* MoO(NH₂)Cl₃* → MoO(HCl)(NH)Cl₂* on the Mo/N-terminated β-Mo₂N(001) surface: harmonic transition-state theory on optB88-vdW//rev-vdW-DF2 (remark: the same calculation in rev-vdW-DF2 missed its lab check on barriers; only an estimate, as no saddle converged) lg(k_fwd/s⁻¹) at 200 °C -1.1, lg(k_fwd/s⁻¹) at 300 °C 1.4, lg(k_fwd/s⁻¹) at 400 °C 3.2, log10 of the reverse rate constant in s⁻¹ at 300 °C 11.0
* Cu2O(100) with 5.6 bridging OH per nm² (a model of copper's native oxide), reaction Hf(NMe2)4 → Hf(NMe2)3* + NMe2* (Hf(NMe2)4 = tetrakis(dimethylamido)hafnium) at a full inhibitor layer of butylphosphonic acid (bound by BuPO3H2 + OH* → PC4H10O3* + H2O; 5.6 per nm²), 1.43 nm² cell: rev-vdW-DF2//r²SCAN+rVV10 (remark: not checked against measurements; a surface atom is drawn up, over an unknown barrier; an inhibitor lifts off the surface, over an unknown barrier; from a constrained structure, not a true saddle; includes a rearrangement of the surface; its electronic state is in doubt) transition-state energy relative to the separated reactants 5.48 eV, ΔE‡ (from the adsorbed state) 5.97 eV
* amorphous In-Ga-Zn oxide (In:Ga:Zn = 1:3:2), O atom (bonded to 2 Ga and 2 Zn; to 2 Ga and 1 Zn without the defect; 3.46 Å from the defect) at interstitial H (charge -1; as H on metal; nearest metals Ga at 1.6 Å, Ga at 2.4 Å, Zn at 2.4 Å, Ga at 2.8 Å and Zn at 2.9 Å): r2SCAN (remark: such values missed their lab check; a learned potential made the glass; usually not the lowest form at this charge; includes a lasting rearrangement of the glass) ¹⁷O quadrupole coupling C_Q (eQV_zz/h) -3.44 MHz, electric field gradient asymmetry parameter 0.54
* isolated Ru_ad on Ir(111) (biaxial tension, ε = 1.5%): r²SCAN+rVV10 (remark: this method missed its lab check on metal adatoms; the program warned about an electronic state; functionals disagree on its spin) ΔE_ads from the free atom (negative = exothermic) -5.108 eV
* aqueous cleavage of the Si-O bond of Si(OSi(OH)3)F2-OSi(OH)3 (a cluster model of SiO2) by OH⁻, associative attack at 1 molar etchant, with 3 more water molecules included explicitly: ωB97M-V/SMD//B3LYP-D4 (remark: this method missed its lab check) relative Gibbs energy of the pre-reactive complex (25 °C, separated reactants as zero) -47.0 kJ/mol, relative Gibbs energy of TS1 (Si-O bond forming and H transfer, 25 °C, separated reactants taken as zero) -25.6 kJ/mol, Gibbs free energy of the intermediate (adduct) relative to the separated reactants at 25 °C -66.9 kJ/mol, G_rel(TS2) at 25 °C (Si–O bond rupture, isolated reactants = 0) -15.8 kJ/mol, Gibbs free energy change from the separated reactants to the product complex at 25 °C -41.4 kJ/mol
* wurtzite ZnO [#186], P incorporated on the O sublattice (P_O), in the q = -1 charge state: r2SCAN (remark: such values missed their lab check, which had only other elements) ΔEB(Zn 2p) relative to the perfect crystal (initial state, mean of 4 atoms 2.2 Å from the defect centre) -0.04 eV, ΔEB(Zn 2p) w.r.t. perfect bulk (initial-state approx., 1 atom, 3.1 Å from defect center) -0.35 eV
* a free-standing (101) film of 4 cation layers cut from polar orthorhombic (Pca21) Hf0.5Zr0.5O2, polar axis c, Hf and Zr in alternate planes, 1×2 cell, with 1 × (O²⁻ added on the positive face and O²⁻ taken off on the negative face) per 74 Å² cell: one-shot HSE06 on r²SCAN+rVV10 orbitals and geometries (remark: not checked against measurements; it may have no barrier to the lower form; only metastable; the k-mesh can miss a band edge) bulk-referenced electron affinity (positive polarization face) 1.75 eV, χ (bulk CBM, P⁻ surface) 1.57 eV
* O₂ interstitial in melt-quenched amorphous InGaZnO₄ (quench rate: 3 K/ps): HSE06 (relaxed in HSE06) (remark: a learned potential made the glass; not checked against measurements, and a related check on crystals missed) std. dev. of the (0/-2) CTL over sites bordering voids 0.20 eV, std. dev. of the (0/-1) CTL over sites bordering voids 0.23 eV, std. dev. of the (-1/-2) CTL over sites bordering voids 0.23 eV